trigonal Al3 As8 Ga5 in P3m1, No. 156
functional: DFT (r2SCAN)
enthalpy of formation: -0.51 eV atom⁻¹